DFT results

crystal; case; functional; remark; C_Q(¹⁷O) [MHz]
InGaZnO4 quenched into the amorphous state at 270 K ps⁻¹; "O atom (bonded to 1 Ga and 2 Zn; 3.54 Å from the defect) at interstitial H (charge -1; as a hydroxyl; nearest metals Zn at 2.4 Å, Zn at 2.4 Å, In at 2.5 Å, Ga at 2.6 Å and In at 2.6 Å)"; HSE06 on r2SCAN geometries; "such values missed their lab check; a learned potential made the glass; metals trap two of the electrons, and in HSE06 such forms are almost never as stable as charge +1; the sign means little, as η is near 1"; 4.71